Calculated properties

We ran HSE06 hybrid DFT on Bi2SF4 [P42/mnm] and found that its electronic permittivity is 6.92, its refractive index is 2.63, its birefringence is 0.244, its reflectance below the gap is 0.202 and its electronic polarisability is 16.5 Å³ per formula unit.